Q: What does r2SCAN-L give for Ru₄PtAl₅ (P4/mmm, No. 123)?
A: The ΔHf is -0.77 eV atom⁻¹.

Q: What does PET-MAD-S 1.6 (machine-learned potential) give for BaCa₂Sr₃F₆ (C2/m, No. 12)?
A: The arithmetic mean of the Voigt and Reuss shear moduli is 22.97 GPa, the Hill-averaged Young's modulus is 58.51 GPa, the ω_max(Γ) of the simulation cell is 336.7 cm-1, the ΔE_mix vs. R3̄m BaSrF₂ and R3̄m CaSrF₂ is 13.27 meV per atom, the Poisson's ratio from the Hill-averaged bulk and shear moduli is 0.274 and the longitudinal sound velocity vl (polycrystalline) is 4.622 km/s.

Task: estimate the r2SCAN meta-GGA result for ordered Mo₀.₅W₁.₅Ta (Cmm2, No. 35).
Answer: theoretical density 16.96 g/cc, average nearest-neighbor distance 2.737 Å, unit cell dimension a 3.189 Å, unit-cell edge length b 4.570 Å, c-axis lattice parameter 13.56 Å and average nearest-neighbor distance at the 14-coordinate Mo site 2.947 Å

Task: estimate the SevenNet-l3i5 (machine-learned potential) result for Hf2Ru (P-3m1).
Answer: min. optical phonon freq. at Γ (imag. as negative) 69.41 cm-1

Task: estimate the PET-OMAD-S (machine-learned potential) result for SrCu₂O₂ (I4₁/amd, No. 141) (ε_[001] = +1%, uniaxial).
Answer: atomic volume 14.2 A^3/atom

Task: estimate the PET-OMAD-S (machine-learned potential) result for LiIn2SbTe2 (I-4m2) (-0.75% biaxial strain in the (110) plane).
Answer: atomic volume 32.9 A^3/atom

Task: estimate the HSE06 hybrid DFT result for Zr4In2BN (P-3m1) (remark: doubtful: it includes the strain energy of another functional's geometry).
Answer: ΔHf -0.87 eV atom⁻¹

Q: What does HSE06 hybrid DFT give for Pt₆Zn₂N (Fm3̄m, No. 225) (keeping the Ni₆Zn₂N lattice)?
A: The average DOS within approximately ±0.2 eV of the Fermi level is 0.384 states/eV per atom.

Task: estimate the PET-MAD-S 1.6 (machine-learned potential) result for Ba₄P₂O (Cmce, No. 64) (+1% (001) biaxial strain).
Answer: atomic volume 32.1 A^3/atom

Q: What does WC give for Hf₂Ti₂Ru (R3̄m, No. 166) (remark: without LO-TO splitting)?
A: The highest Γ-point phonon frequency is 242 cm-1.

Q: What does HSE06 hybrid DFT give for ordered Mg₀.₅Cd₀.₅Se₀.₇₅S₀.₂₅ (Imm2, No. 44)?
A: The ΔHf is -1.01 eV atom⁻¹.

Task: estimate the PBEsol+DMFT result for ScCdNi4 (F-43m).
Answer: largest long-lived d-shell local moment in the paramagnetic state 0.109 Bohr magnetons, largest instantaneous d-shell magnetic moment 0.993 Bohr magnetons and m*/m_band 1.563

Task: estimate the optB86b-vdW result for CaPdRuGe2 (I-4m2).
Answer: atomic volume 18.3 A^3/atom

Q: What does HSE06 hybrid DFT give for Ni₄Ga₃Ge (P4/mmm, No. 123)?
A: The atomic volume is 12.1 A^3/atom.

Q: What does MACE-MPA-0 (machine-learned potential) give for SrZn2Al2 (P4/mmm) (remark: without LO-TO splitting)?
A: The highest Γ-point phonon frequency is 232 cm-1.

Q: What does DFT-LDA give for gamma′-TaCo₃ (remark: without LO-TO splitting)?
A: The highest Γ-point phonon frequency is 271 cm-1.